First-principles data

HSE06@PBE gives Al6PAs3Sb2 (space group No. 156) ((10-10)-plane biaxial strain: +1.6%, cell clamped out of plane) a calculated direct gap Eg,dir of 0.827 eV.
PBE0@PBE predicts that γ-Ge3N4 (space group No. 227) has a calculated direct gap Eg,dir of 3.856 eV.